{"formula": "pristine Ru(0001) compared to a-Al2O3 with a surface OH density of 7.2 per nm²", "case": "initial uptake of (1,3-cyclohexadiene)(p-cymene)ruthenium with no inhibitor, precursor pressure of 10 Pa", "xc": "transition-state theory on r2SCAN+rVV10 (no better than guessing on published processes)", "remark": "this method missed its lab check on sticking probabilities; first steps on ideal surfaces, not a film's selectivity; one patch of a glass that a learned potential made; the limits are for a further step that takes 1 s or no time; the slab has a lower form; this approach missed its lab check on selectivity; uptake on Al2O3 may be too low; uptake on Ru(0001) may be too high", "lower limit of log_10[R_uptake(Ru(0001))/R_uptake(Al2O3)] at 150 °C": 5.4, "lower limit of log_10[R_uptake(Ru(0001))/R_uptake(Al2O3)] at 250 °C": 5.7, "lower limit of log_10[R_uptake(Ru(0001))/R_uptake(Al2O3)] at 350 °C": 5.9, "upper bound of log_10(r_Ru(0001)/r_Al2O3), r = uptake rate, at 150 °C": 15.0, "upper bound of log_10(r_Ru(0001)/r_Al2O3), r = uptake rate, at 250 °C": 16.0, "upper bound of log_10(r_Ru(0001)/r_Al2O3), r = uptake rate, at 350 °C": 16.6}